We ran PBE+U on Ga11Ni6Gd5 (space group Cmmm, orthorhombic) and found that its lattice constant a is 13.50 Å, its unit-cell parameter b is 13.75 Å and its unit-cell parameter c is 4.133 Å.